1. single Co-for-Ru substitution in the uppermost atomic plane of Ru(0001): BEEF-vdW on rescaled rev-vdW-DF2 geometries (remark: the same calculation in rev-vdW-DF2 missed its lab check on pure metals) E_f(Co_Ru) referenced to solid Ru and FM bulk Co 0.16 eV